{"compound": "gaseous Sn(dmae)2", "system": "name: bis(2-dimethylaminoethoxo)tin", "method": "ωB97M-V//ωB97X-D3(BJ)", "r.m.s. radius of the orbital that loses an electron on vertical ionisation [Å]": 2.2}